Relaxed structures from a DFT study of interstitial H in amorphous In-Al oxide (In:Al = 2:1)

They can include metastable forms and reference structures, such as a clean host or a free molecule. Learned potentials proposed many of the starting structures, and made any amorphous part.

A periodic cell (Al20HIn40O90, charge -1), relaxed in r2SCAN:
151
Lattice="12.4341 0 0 0 12.4341 0 0 0 12.4341" pbc="T T T"
O 8.776 2.951 0.022
Al 6.197 7.921 0.042
In 0.763 4.349 0.164
O 5.466 9.496 0.198
O 9.678 6.033 0.304
In 4.205 2.292 0.369
O 1.831 6.144 0.443
O 7.563 11.695 0.432
In 0.697 0.643 0.689
O 10.629 0.953 0.724
O 6.18 1.66 0.657
O 11.285 3.982 0.842
O 2.885 0.675 0.865
In 10.462 11.292 1.086
Al 2.364 9.063 1.184
O 6.847 4.677 1.378
In 3.454 5.387 1.541
Al 11.763 8.085 1.559
O 2.11 3.723 1.655
Al 10.308 5.269 1.846
O 6.325 7.447 1.778
O 3.504 7.968 1.937
O 12.401 11.481 1.861
In 8.434 8.206 2.033
O 0.822 8.857 2.021
O 2.561 10.603 2.025
O 10.398 9.086 2.096
Al 3.586 12.013 2.059
O 5.206 11.378 2.212
In 6.864 2.802 2.312
O 11.677 6.457 2.27
O 0.201 1.814 2.444
In 10.487 2.015 2.506
O 4.675 2.818 2.456
In 5.215 9.251 2.522
In 7.292 11.753 2.535
O 8.936 6.288 2.751
O 8.254 1.29 2.899
O 9.503 11.384 2.935
Al 1.195 3.112 2.998
Al 0.866 10.441 2.953
O 10.016 3.947 3.092
In 6.503 5.744 3.144
O 7.225 9.645 3.08
O 4.319 5.856 3.342
O 3.392 0.442 3.598
Al 3.309 7.318 3.643
Al 0.205 6.082 3.732
Al 3.903 2.119 3.803
O 0.259 4.342 3.755
Al 10.26 10.007 3.876
O 1.689 6.877 3.986
O 7.036 3.882 4.138
O 11.993 9.858 4.164
O 2.351 2.794 4.286
O 4.186 8.641 4.386
O 9.284 8.63 4.479
O 1.662 10.952 4.511
O 10.627 1.642 4.777
In 9.19 6.568 4.79
O 7.072 11.721 4.798
In 8.889 0.457 4.876
O 7.078 6.785 4.888
In 10.995 3.829 5
O 11.329 6.107 4.99
Al 2.8 12.147 5.091
O 4.817 2.011 5.286
In 7.705 9.695 5.388
O 9.706 10.986 5.425
Al 0.51 10.073 5.681
Al 7.564 3.504 5.795
Al 1.846 2.67 5.985
O 9.166 4.389 6.035
O 4.146 11.51 6.029
O 7.622 1.711 6.059
In 5.852 0.331 6.162
O 2.02 0.883 6.216
O 0.123 2.951 6.248
In 4.077 9.332 6.386
In 11.75 1.06 6.592
Al 4.695 3.138 6.614
O 6.107 9.195 6.62
O 12.33 11.491 6.629
O 3.059 3.755 6.725
O 6.097 4.23 6.696
In 6.269 6.566 6.803
O 11.967 8.903 6.785
O 2.033 9.774 6.771
H 9.437 5.852 6.911
In 11.782 6.808 6.913
O 9.617 6.822 6.985
O 1.363 6.636 7.234
O 4.256 7.072 7.286
In 10.382 10.371 7.333
O 8.492 9.483 7.541
O 10.048 0.487 7.701
In 1.602 11.756 7.941
O 5.057 2.119 7.984
O 11.488 5.117 8.117
In 2.809 5.416 8.117
O 6.548 12.125 8.075
O 8.088 3.115 8.222
In 1.387 8.449 8.313
O 0.419 1.007 8.649
In 8.22 1.025 8.563
In 9.708 4.184 8.621
In 6.625 10.048 8.585
In 8.28 7.329 8.695
O 4.363 9.654 8.874
In 6.222 3.565 9.042
O 1.61 3.899 9.169
O 10.991 10.739 9.214
O 2.971 0.038 9.311
Al 12.407 4.39 9.435
O 4.57 5.094 9.353
In 4.691 7.572 9.4
O 1.415 10.238 9.46
In 4.949 0.71 9.613
O 2.65 7.159 9.611
O 6.622 8.186 9.638
O 12.332 7.955 9.746
In 11.22 0.25 9.764
O 11.154 3.162 9.801
In 1.914 1.938 9.976
O 9.102 5.619 9.994
O 6.782 1.6 10.08
O 9.517 8.312 10.06
O 9.435 1.033 10.465
In 3.247 10.53 10.483
O 7.463 10.539 10.542
O 3.836 2.166 10.734
In 12.017 9.867 10.786
O 6.559 4.466 10.852
O 12.408 5.438 10.87
In 10.656 6.791 10.974
Al 4.984 5.166 11.107
Al 8.739 9.447 11.15
O 4.933 11.639 11.106
In 1.333 7.266 11.237
O 0.024 11.942 11.391
O 5.164 6.858 11.529
O 0.656 2.348 11.702
In 10.698 2.573 11.76
O 10.132 10.266 11.827
In 7.795 1.18 11.89
O 2.299 9.17 11.874
Al 6.306 10.855 11.89
In 8.088 4.874 12.114
O 11.904 8.047 12.245
O 4.098 4.367 12.343
O 7.934 8.406 12.372

A periodic cell (Al20HIn40O90, charge -1), relaxed in HSE06:
151
Lattice="12.4341 0 0 0 12.4341 0 0 0 12.4341" pbc="T T T"
Al 6.197 7.925 0.05
In 0.749 4.355 0.153
O 5.474 9.499 0.207
O 9.663 6.013 0.297
In 4.203 2.297 0.392
O 1.844 6.128 0.389
O 7.528 11.718 0.419
O 6.181 1.701 0.644
In 0.708 0.643 0.689
O 10.619 0.962 0.74
O 11.284 3.989 0.827
O 2.884 0.683 0.893
In 10.482 11.3 1.076
Al 2.358 9.085 1.178
O 6.884 4.656 1.418
In 3.434 5.404 1.52
Al 11.763 8.084 1.558
O 2.098 3.752 1.651
Al 10.312 5.271 1.843
O 6.328 7.439 1.779
O 3.497 7.99 1.929
O 12.402 11.496 1.865
In 8.433 8.208 2.028
O 0.817 8.869 2.013
O 2.547 10.616 2.027
O 10.396 9.069 2.106
Al 3.585 12.013 2.077
O 5.199 11.368 2.229
In 6.846 2.783 2.335
O 11.691 6.449 2.256
O 0.211 1.827 2.428
In 10.509 2.016 2.51
O 4.674 2.774 2.482
In 5.219 9.245 2.521
In 7.294 11.733 2.522
O 8.963 6.309 2.756
O 8.229 1.27 2.898
O 9.499 11.37 2.907
Al 1.203 3.118 2.996
Al 0.86 10.447 2.955
O 10.028 3.94 3.08
O 7.224 9.638 3.066
In 6.495 5.735 3.151
O 4.315 5.866 3.303
O 3.392 0.428 3.619
Al 3.306 7.32 3.624
Al 0.206 6.071 3.724
Al 3.901 2.099 3.833
O 0.258 4.333 3.767
Al 10.257 10.015 3.87
O 1.692 6.86 3.965
O 7.019 3.871 4.144
O 11.991 9.87 4.167
O 2.349 2.784 4.289
O 4.186 8.63 4.379
O 9.276 8.654 4.498
O 1.66 10.947 4.515
O 10.616 1.638 4.76
In 9.195 6.596 4.787
O 7.08 11.717 4.791
In 8.875 0.468 4.859
O 7.086 6.743 4.893
In 10.986 3.825 4.993
O 11.331 6.107 4.981
Al 2.801 12.133 5.106
O 4.803 1.987 5.325
In 7.716 9.721 5.404
O 9.717 11.014 5.419
Al 0.514 10.077 5.685
Al 7.562 3.497 5.791
Al 1.844 2.654 5.987
O 9.171 4.371 6.029
O 4.155 11.499 6.025
O 7.616 1.707 6.051
In 5.862 0.306 6.158
O 2.028 0.871 6.227
O 0.115 2.916 6.23
In 4.085 9.328 6.371
In 11.729 1.049 6.584
Al 4.688 3.125 6.642
O 6.108 9.241 6.61
O 12.336 11.495 6.634
O 3.051 3.745 6.736
O 6.096 4.213 6.705
In 6.289 6.532 6.813
O 11.971 8.896 6.779
O 2.042 9.769 6.771
H 9.447 5.846 6.894
In 11.794 6.795 6.897
O 9.632 6.81 6.97
O 1.361 6.639 7.26
O 4.283 7.058 7.288
In 10.39 10.358 7.317
O 8.501 9.498 7.528
O 10.052 0.517 7.714
In 1.595 11.769 7.948
O 5.045 2.148 8.037
O 11.493 5.099 8.095
In 2.811 5.417 8.128
O 6.572 12.129 8.063
O 8.101 3.109 8.242
In 1.389 8.459 8.313
In 8.217 1.025 8.574
In 9.715 4.183 8.625
In 6.632 10.05 8.575
O 0.412 1.004 8.668
In 8.29 7.316 8.697
O 4.369 9.646 8.878
In 6.242 3.576 9.047
O 1.602 3.907 9.179
O 10.984 10.742 9.196
O 2.968 0.047 9.308
Al 12.399 4.402 9.436
O 4.566 5.09 9.364
In 4.698 7.576 9.387
O 1.416 10.252 9.45
In 4.925 0.74 9.649
O 2.657 7.176 9.607
O 6.628 8.185 9.6
In 11.206 0.243 9.755
O 11.148 3.181 9.82
O 12.347 7.985 9.756
In 1.894 1.947 9.979
O 9.129 5.637 9.96
O 6.773 1.597 10.084
O 9.515 8.307 10.07
O 9.431 1.018 10.463
In 3.248 10.525 10.458
O 7.457 10.524 10.541
O 3.789 2.15 10.778
O 6.582 4.509 10.835
In 11.993 9.873 10.772
O 12.399 5.457 10.861
In 10.646 6.789 10.989
Al 4.997 5.18 11.108
O 4.925 11.628 11.09
In 1.333 7.288 11.227
Al 8.731 9.44 11.153
O 12.417 11.938 11.404
O 5.175 6.873 11.518
O 0.651 2.347 11.709
In 10.702 2.565 11.765
O 10.122 10.259 11.838
In 7.783 1.187 11.885
O 2.304 9.184 11.869
Al 6.298 10.852 11.877
In 8.077 4.85 12.146
O 11.898 8.042 12.245
O 8.781 2.942 12.414
O 4.162 4.374 12.373
O 7.932 8.403 12.378

A periodic cell (Al20HIn40O90, charge -1), relaxed in r2SCAN:
151
Lattice="12.4341 0 0 0 12.4341 0 0 0 12.4341" pbc="T T T"
O 7.893 8.348 0.096
In 0.791 4.305 0.186
Al 6.187 7.866 0.218
O 5.426 9.436 0.253
O 7.56 11.606 0.287
In 4.197 2.267 0.358
O 8.723 2.777 0.422
O 1.903 6.083 0.464
O 10.739 0.989 0.612
O 9.516 6.147 0.632
In 0.658 0.703 0.71
O 6.131 1.571 0.744
O 11.264 4.103 0.833
O 2.879 0.661 0.853
In 10.564 11.277 0.916
Al 2.4 9.059 1.181
O 6.705 4.652 1.458
In 3.493 5.254 1.621
Al 11.806 8.033 1.623
O 2.081 3.68 1.713
O 6.294 7.405 1.922
O 0 11.502 1.869
Al 10.293 5.293 2.031
O 3.517 7.959 1.953
O 0.852 8.866 2.003
O 2.608 10.594 2.039
O 10.44 9.05 2.076
Al 3.606 12.028 2.06
In 8.506 8.1 2.158
O 5.229 11.396 2.236
In 10.404 2.016 2.401
In 6.827 2.761 2.368
In 7.346 11.726 2.44
O 0.128 1.863 2.474
O 4.617 2.885 2.451
O 11.645 6.477 2.458
In 5.2 9.277 2.561
O 9.52 11.348 2.736
O 8.262 1.261 2.9
Al 0.897 10.447 2.945
O 8.861 6.206 3.025
Al 1.123 3.142 3.063
O 10.019 3.898 3.134
O 7.229 9.646 3.059
In 6.519 5.72 3.252
O 4.294 5.838 3.421
O 3.385 0.485 3.588
Al 3.282 7.308 3.639
Al 3.868 2.174 3.81
Al 10.29 10.018 3.772
O 0.238 4.386 3.86
Al 0.179 6.128 3.928
O 1.67 6.941 4.072
O 12.021 9.861 4.141
O 6.963 3.857 4.189
O 2.312 2.815 4.321
O 4.189 8.615 4.39
O 9.289 8.63 4.418
O 1.695 10.961 4.519
O 10.633 1.674 4.848
O 7.064 11.773 4.77
In 8.883 0.522 4.875
O 7.066 6.801 5.01
In 10.958 3.833 5.061
In 9.185 6.549 5.062
Al 2.781 12.215 5.087
O 11.321 6.134 5.198
O 4.794 2.073 5.29
In 7.726 9.788 5.257
O 9.755 11.056 5.269
Al 0.509 10.086 5.671
Al 7.563 3.558 5.847
O 7.578 1.75 6.013
Al 1.847 2.717 6.03
O 9.126 4.464 5.985
O 4.139 11.582 6.028
In 5.867 0.392 6.163
O 2.02 0.925 6.24
O 0.132 3.004 6.338
In 4.031 9.45 6.29
O 6.065 9.199 6.454
In 11.763 1.115 6.634
Al 4.722 3.203 6.626
In 5.934 6.832 6.632
O 12.362 11.545 6.59
O 3.081 3.804 6.737
O 6.096 4.355 6.759
O 11.966 8.984 6.812
O 2.04 9.794 6.789
In 11.623 6.917 7.136
O 9.461 7.323 7.107
H 9.143 8.303 7.176
In 10.423 10.594 7.248
O 1.238 6.609 7.314
O 4.04 7.123 7.279
O 8.527 9.679 7.342
O 10.03 0.439 7.658
In 1.619 11.753 7.943
O 5.109 2.133 7.964
In 2.746 5.414 8.145
O 6.557 12.062 8.084
O 8.097 3.01 8.157
O 11.383 5.181 8.25
In 1.417 8.43 8.318
In 6.696 9.9 8.436
In 8.22 0.969 8.586
O 6.597 7.609 8.56
O 0.451 0.939 8.694
In 9.634 4.167 8.748
In 8.342 6.559 8.902
In 6.285 3.569 9.047
O 4.534 9.567 8.999
O 1.611 3.853 9.115
O 10.925 10.786 9.206
O 3.018 12.433 9.308
Al 12.394 4.308 9.402
O 4.608 5.128 9.375
In 4.679 7.506 9.438
O 1.463 10.229 9.455
In 4.98 0.682 9.591
O 2.646 7.127 9.649
O 11.257 2.942 9.665
In 11.223 0.303 9.843
O 12.349 7.96 9.759
In 1.948 1.928 9.976
O 6.781 1.592 10.109
O 9.373 7.798 10.25
O 9.386 1.062 10.486
O 7.341 10.001 10.481
In 3.288 10.501 10.499
O 3.877 2.151 10.717
In 11.994 9.825 10.694
O 9.594 4.65 10.843
O 6.649 4.449 10.888
O 0.048 5.345 10.862
Al 5.067 5.151 11.122
O 5 11.589 11.079
Al 8.742 9.144 11.206
In 10.666 6.482 11.297
In 1.329 7.221 11.273
O 5.368 6.881 11.44
O 12.336 11.836 11.47
O 0.739 2.335 11.707
In 10.544 2.774 11.698
O 10.116 10.059 11.769
Al 6.314 10.693 11.824
In 7.741 1.153 11.935
O 2.336 9.137 11.871
O 4.145 4.369 12.343
O 11.933 7.845 12.318
In 8.083 4.725 12.366

A periodic cell (Al20HIn40O90, charge -1), relaxed in HSE06:
151
Lattice="12.4341 0 0 0 12.4341 0 0 0 12.4341" pbc="T T T"
O 7.926 8.375 0.124
In 0.739 4.284 0.197
Al 6.227 7.864 0.209
O 5.448 9.423 0.236
O 7.539 11.618 0.294
In 4.197 2.245 0.355
O 8.783 2.741 0.388
O 1.896 6.028 0.445
O 10.752 0.942 0.543
O 9.512 6.11 0.618
In 0.631 0.688 0.697
O 6.138 1.603 0.734
O 11.217 4.022 0.837
O 2.858 0.672 0.869
In 10.544 11.271 0.967
Al 2.367 9.088 1.187
O 6.777 4.627 1.469
In 3.453 5.194 1.615
Al 11.797 8.03 1.632
O 2.032 3.657 1.715
O 6.305 7.408 1.914
O 3.502 7.998 1.936
O 12.418 11.498 1.869
O 0.835 8.871 2.027
O 2.571 10.614 2.05
Al 10.25 5.324 2.05
O 10.438 9.04 2.11
Al 3.58 12.035 2.07
In 10.365 2.171 2.163
In 8.487 8.15 2.197
O 5.199 11.388 2.228
O 0.063 1.861 2.448
In 6.791 2.753 2.387
O 11.646 6.456 2.438
In 7.315 11.724 2.441
O 4.594 2.869 2.456
In 5.188 9.27 2.527
O 9.476 11.318 2.754
O 8.259 1.269 2.851
O 8.867 6.253 3.023
Al 0.877 10.46 2.963
Al 1.084 3.103 3.066
O 9.982 3.918 3.141
O 7.188 9.655 3.076
In 6.518 5.722 3.228
O 4.295 5.842 3.354
O 3.369 0.491 3.594
Al 3.274 7.296 3.594
Al 3.847 2.174 3.824
Al 10.28 10.025 3.804
O 0.2 4.351 3.859
Al 0.172 6.091 3.905
O 1.676 6.877 4.026
O 6.934 3.866 4.177
O 12.012 9.892 4.167
O 2.282 2.799 4.325
O 4.188 8.583 4.369
O 9.257 8.652 4.436
O 1.692 10.975 4.536
O 7.077 11.804 4.746
In 8.905 0.554 4.804
O 10.612 1.693 5.017
O 7.061 6.761 5.006
In 10.941 3.796 5.06
In 9.179 6.548 5.062
Al 2.776 12.235 5.1
O 11.319 6.137 5.174
O 4.782 2.068 5.299
In 7.729 9.844 5.272
O 9.748 11.081 5.287
Al 0.507 10.118 5.696
Al 7.552 3.565 5.824
O 7.589 1.761 5.979
Al 1.846 2.711 6.047
O 9.114 4.475 5.961
O 4.164 11.601 5.99
In 5.895 0.408 6.156
In 4.017 9.501 6.204
O 2.042 0.927 6.273
O 0.144 3.005 6.37
O 6.04 9.226 6.44
Al 4.727 3.191 6.641
In 5.929 6.928 6.602
O 12.367 11.567 6.627
In 11.74 1.142 6.736
O 3.088 3.798 6.746
O 6.112 4.319 6.772
O 11.975 8.997 6.813
O 2.058 9.798 6.793
In 11.663 6.933 7.081
O 9.484 7.346 7.082
H 9.163 8.309 7.133
O 1.266 6.627 7.329
O 4.061 7.091 7.306
O 8.509 9.701 7.334
In 10.42 10.595 7.263
O 10.05 0.383 7.768
O 5.118 2.138 7.989
In 1.616 11.76 7.966
O 6.577 12.066 8.061
O 8.133 2.988 8.183
O 11.384 5.254 8.246
In 2.767 5.413 8.151
In 1.455 8.428 8.338
In 6.692 9.912 8.445
O 6.619 7.618 8.531
In 8.227 0.962 8.607
O 0.43 0.919 8.743
In 9.628 4.225 8.715
In 8.374 6.61 8.887
In 6.319 3.582 9.017
O 1.606 3.876 9.124
O 4.589 9.536 9.075
O 10.937 10.694 9.223
O 3.027 -0.001 9.303
Al 12.388 4.353 9.378
O 4.632 5.117 9.392
In 4.711 7.475 9.442
O 1.506 10.223 9.444
In 4.961 0.708 9.612
O 11.251 2.993 9.58
O 2.676 7.116 9.669
O 12.415 7.971 9.797
In 11.202 0.197 9.864
In 1.908 1.941 9.981
O 6.785 1.558 10.116
O 9.387 7.808 10.278
O 9.409 1.057 10.493
O 7.372 10.012 10.485
In 3.307 10.492 10.497
O 3.822 2.13 10.739
In 12.036 9.804 10.731
O 9.604 4.642 10.829
O 6.669 4.402 10.883
O 0.024 5.339 10.877
Al 5.104 5.129 11.132
O 5.004 11.591 11.077
Al 8.771 9.165 11.227
In 10.662 6.477 11.311
In 1.348 7.204 11.286
O 5.434 6.858 11.432
O 12.4 11.807 11.443
In 10.557 2.756 11.576
O 0.687 2.333 11.695
O 10.142 10.082 11.798
Al 6.32 10.69 11.811
In 7.742 1.144 11.935
O 2.315 9.152 11.88
In 8.109 4.68 12.349
O 11.934 7.832 12.333
O 4.193 4.35 12.364
